Simulation summary

formula; space group; functional; formation energy of a 5 nm nanoparticle from MLIP-relaxed slabs (no DFT relaxation) [eV atom⁻¹]
Cu8Ge3; C2/m; r2SCAN+rVV10, with faces that a learned potential relaxed and DFT didn't; 0.178
Gd2B4O9; #2; r2SCAN, with faces that a learned potential relaxed and DFT didn't; -2.986
cubic perovskite SrCoO3; Pm-3m; r2SCAN, with faces that a learned potential relaxed and DFT didn't; -1.858
Pr5Ge2Te2; #64; r2SCAN+rVV10, with faces that a learned potential relaxed and DFT didn't; -1.039